DFT results

(2×1) Si(100) with one iodine atom chemisorbed on each atom of the surface dimers, etch step (*Si)2(*SiI)SiI + HI(g) → (*Si)(*SiI)SiI2 + *SiH (HI breaking the Si-Si back bond), 1.18 nm² cell
functional: rev-vdW-DF2//r2SCAN+rVV10
remark: not checked against measurements; includes the strain of a crowded layer
energy change on adsorption of the intact reactant (negative if bound): -0.24 eV
reaction energy from separated reactants to product: 1.14 eV